Computed values

compound; symmetry; theory; result
La3Rh2PtIn3; #189; r2SCAN meta-GGA; "field gradient Vzz (La) 7.35 ×10²¹ V/m²; field gradient's asymmetry (La) 0.37; quadrupole coupling size (La) 36.6 MHz; highest NQR line (La) 7.74 MHz; field gradient Vzz (Rh) 12.7 ×10²¹ V/m²; field gradient's asymmetry (Rh) 0.00"
FeTaSe2; #14; r²SCAN+rVV10; "sizes of spin moments (with spin-orbit coupling, Fe) 2.39 μB; sizes of spin moments (with spin-orbit coupling, Ta) 0.25 μB"
KUSiO5; #15; r²SCAN+U; "electron density of states mass 10 m_e; effective density of conduction states at 300 K 7.9e+20 per cm³; distance to the next conduction band of its spin 0.01 eV; hole density of states mass 38 m_e; effective density of valence states at 300 K 5.9e+21 per cm³; distance to the next valence band of its spin 0.89 eV"
MgZrCl6; P-31c; r²SCAN+rVV10 shifted to the HSE06 gap; "refractive index at long wavelengths 1.84; electronic permittivity 3.40; refractive index at 589 nm 1.89; birefringence at long wavelengths 0.023; birefringence at 589 nm 0.025; Abbe number 26"